Within r²SCAN+rVV10, polar orthorhombic (Pca21) Hf0.5Zr0.5O2 with La on 6.25% of the cation sites and H on 3.12% of the anion sites (at zero stress, single quasirandom Hf15Zr15La2O62H2 supercell without domain walls, tensor axes: 1 long axis, 3 along P (P = 0 in fluorite)) (remark: not checked against measurements) is found to have an elastic tensor component C11 of 361 GPa, an elastic tensor component C22 of 373 GPa, an elastic tensor component C33 of 363 GPa, an elastic tensor component C23 of 126 GPa, an elastic tensor component C13 of 109 GPa and an elastic tensor component C12 of 144 GPa.
Within r²SCAN, a Zn atom (bonded to 4 O at 1.91 to 2.06 Å) in amorphous oxide with a metal composition of In:Ga:Zn = 2:1:2 (quenched, defect-free, sample ID 7) (remark: such values missed their lab check; a learned potential made the glass) is found to have a ⁶⁷Zn quadrupolar coupling constant C_Q of 16.7 MHz and an EFG asymmetry parameter η of 0.72.